1. NbNiCuAl (F-43m): r2SCAN volume 14 A^3/atom
2. BrI$_{4}$K$_{5}$ (I4/mmm): PBEsol C$_{13}$ 3.63 GPa, C$_{33}$ 30.75 GPa, C$_{44}$ 3.72 GPa, Poisson's ratio (Voigt–Reuss–Hill average) 0.282, longitudinal sound velocity v$_{l}$ (polycrystalline) 2.599 km/s, speed of sound (shear waves, polycrystal) 1.433 km/s